DFT results

Compound & Symmetry & Case & Theory & Remark & Result & experimental value \\
\hline
Cr3TaCN3 & P3m1 & -0.8% uniaxial strain along [0001] & PET-MAD-S 1.6 (machine-learned potential) & without LO-TO splitting & highest optical phonon frequency at Γ 728 cm⁻¹ & - \\
Co6GeSiTa & P-6, #174 & non-spin-polarized & DFT-LDA & doubtful: it includes the strain energy of another functional's geometry & E − E(FM start) 0.25 meV per Co atom & - \\
ordered In0.5Ga0.5Se0.25Te0.75 & Fmm2, #42 & (001)-plane biaxial strain: -2.25% & HSEsol & doubtful: the step to a band edge, which was taken from another method's bands, may not hold here & calculated energy band gap 0.00 eV & - \\
Al & Fm-3m & - & r2SCAN+D4 & - & bulk elastic modulus 96 GPa & bulk modulus = 70 GPa (typical value) \\
GeSbScSe2Te2 & I-4m2, #119 & ε_[001] = +2.4%, uniaxial & r2SCAN meta-GGA & - & calculated energy band gap 0.00 eV & - \\
ordered Ge2.5Si0.5N4 & R-3m, #166 & - & revPBE & - & me* 0.40 m_0 & - \\
N3VW2 & P-6, #174 & - & optB88-vdW & - & average DOS within approximately ±0.2 eV of the Fermi level 0.763 states/eV per atom & - \\
Cu3Ni3Sn2 & Pm, #6 & - & DFT (PBEsol) & doubtful: it includes the strain energy of another functional's geometry & formation energy -0.12 eV per atom & - \\
Ag6CdLi & P4/mmm, #123 & - & PET-OMat-S (machine-learned potential) & - & bulk elastic modulus 71 GPa & - \\
Mg2Pb & Fm-3m & -1.5% uniaxial strain along [001] & WC+SOC & - & calculated energy band gap 0.00 eV & - \\
CGe3Si2Sn2 & Cm, #8 & +3% biaxial strain in (100), no Poisson relaxation & DFT (PBE) & - & average DOS within approximately ±0.2 eV of the Fermi level 0.193 states/eV per atom; strain energy per atom 18.28 meV/atom; average in-plane normal stress (+ tensile, − compressive) 4.117 GPa & - \\
AlF6LiZn & P-31c, #163 & - & DFT (PBE) & - & formation energy -3.00 eV per atom & - \\
MnAu & C2/m & -1.5% biaxial strain in the (100) plane, other dimensions held & DFT (PBEsol) & - & net magnetization 0.00 Bohr magnetons per atom & - \\
Pb2SeCTe5 & P3m1 & - & r2SCAN+rVV10 & - & cell volume per atom 28.9 Å³ per atom & - \\
ordered AlSb0.25As0.75 & P-43m, #215 & - & HSE06@PBE & - & calculated energy band gap 1.34 eV & - \\
ordered Hf0.5Ti0.5Si0.5Ge0.5 & Pmma, #51 & - & DFT (PBE) & - & bulk elastic modulus 116 GPa & - \\